DFT results

Compound & Space group & Case & Method & Result \\
\hline
FeB-type HfSi & Pnma & - & PET-MAD-S 1.6 (machine-learned potential) & highest Γ-point phonon frequency of the simulation cell 415.9 cm⁻¹ \\
HfSnO$_{4}$ & I4$_{1}$/amd & - & PBEsol & highest Γ-point phonon frequency of the simulation cell 838.5 cm⁻¹ \\
BaPb3SbSe2Br & Immm & - & r2SCAN & highest Γ-point phonon frequency of the simulation cell 156.6 cm⁻¹ \\
tetragonal scheelite LuNbO$_{4}$ & - & - & SevenNet-l3i5 (machine-learned potential) & highest Γ-point phonon frequency of the simulation cell 759.0 cm⁻¹ \\
Na$_{3}$LiH$_{4}$Se$_{4}$ & P1 & - & PBEsol & highest Γ-point phonon frequency of the simulation cell 2297 cm⁻¹; mixing enthalpy with respect to Cc LiHSe and Cc NaHSe 6.901 meV atom⁻¹ \\
CdZn$_{3}$Te$_{2}$Se$_{2}$ & Pmm2 & - & HSE06 & highest Γ-point phonon frequency of the simulation cell 205.9 cm⁻¹; mixing enthalpy with respect to Pmm2 CdZn$_{3}$Se$_{4}$ and Pmm2 CdZn$_{3}$Te$_{4}$ 19.22 meV atom⁻¹ \\
AuPbBi & F-43m & - & r2SCAN & highest Γ-point phonon frequency of the simulation cell 95.39 cm⁻¹ \\
CaMg$_{3}$C$_{8}$ & Immm & - & PET-OMAD-S (machine-learned potential) & highest Γ-point phonon frequency of the simulation cell 1965 cm⁻¹ \\
La2NbAsO8 & I-4m2 & - & HSE06 & highest Γ-point phonon frequency of the simulation cell 900.6 cm⁻¹; mixing enthalpy with respect to I41/amd LaNbO$_{4}$ and I41/amd LaAsO$_{4}$ 0.433 meV atom⁻¹ \\
CsGaAsH & P3m1 & - & HSE06 & highest Γ-point phonon frequency of the simulation cell 1638 cm⁻¹ \\
KSrBi & P4/nmm & - & HSE06 & highest Γ-point phonon frequency of the simulation cell 147.8 cm⁻¹ \\
CdI2-type CaI2 & P-3m1 & - & rVV10 & highest Γ-point phonon frequency of the simulation cell 201.7 cm⁻¹ \\
In$_{2}$GaAlAs$_{2}$P$_{2}$ & Cm & - & MACE-MPA-0+D3(BJ) (machine-learned potential) & highest Γ-point phonon frequency of the simulation cell 401.2 cm⁻¹; mixing enthalpy with respect to Cm In$_{2}$GaAlAs$_{4}$ and Cm In$_{2}$GaAlP$_{4}$ -5.630 meV atom⁻¹ \\
CdHgS$_{2}$ & P$\bar{4}$m2 & - & r2SCAN & highest Γ-point phonon frequency of the simulation cell 284.3 cm⁻¹; mixing enthalpy with respect to F$\bar{4}$3m CdS and F$\bar{4}$3m HgS 3.189 meV atom⁻¹ \\
MgCdHf$_{2}$O$_{6}$ & Amm2 & - & MACE-MPA-0 (machine-learned potential) & highest Γ-point phonon frequency of the simulation cell 683.4 cm⁻¹ \\
BaGe$_{2}$O$_{5}$ & P$\bar{1}$ & - & r2SCAN & highest Γ-point phonon frequency of the simulation cell 793.8 cm⁻¹ \\
ZnAg$_2$GeS$_4$ & Pc & - & PBEsol & highest Γ-point phonon frequency of the simulation cell 376.2 cm⁻¹ \\
Ga$_{2}$CuAgSeSTe$_{2}$ & P1 & - & LDA & highest Γ-point phonon frequency of the simulation cell 320.1 cm⁻¹ \\
MgIn$_{2}$Se$_{4}$ & Fd$\bar{3}$m & - & r2SCAN & highest Γ-point phonon frequency of the simulation cell 258.4 cm⁻¹ \\
Ba$_{2}$Ra$_{4}$As$_{3}$I$_{3}$ & P$\bar{1}$ & - & r2SCAN & highest Γ-point phonon frequency of the simulation cell 132.4 cm⁻¹; mixing enthalpy with respect to R$\bar{3}$m Ra$_{2}$AsI and R$\bar{3}$m Ba$_{2}$AsI 2.655 meV atom⁻¹ \\
NiAu$_{4}$ & I4/m & - & MACE-MPA-0 (machine-learned potential) & highest Γ-point phonon frequency of the simulation cell 146.7 cm⁻¹ \\
HfZr$_{2}$S$_{6}$ & P$\bar{3}$1m & - & r²SCAN+D3(BJ) & highest Γ-point phonon frequency of the simulation cell 330.8 cm⁻¹; mixing enthalpy with respect to P$\bar{3}$m1 HfS$_{2}$ and P$\bar{3}$m1 ZrS$_{2}$ 0.671 meV atom⁻¹ \\
Cs$_{2}$SrZn$_{2}$SeS$_{3}$ & Cm & - & r2SCAN & highest Γ-point phonon frequency of the simulation cell 315.6 cm⁻¹; mixing enthalpy with respect to C2/m Cs$_{2}$SrZn$_{2}$Se$_{4}$ and C2/m Cs$_{2}$SrZn$_{2}$S$_{4}$ -1.271 meV atom⁻¹ \\
PdCd$_{2}$Ga & Fmmm & at the lattice parameters of PdAu$_{2}$Ga & PET-OMat-S (machine-learned potential) & highest Γ-point phonon frequency of the simulation cell 212.5 cm⁻¹ \\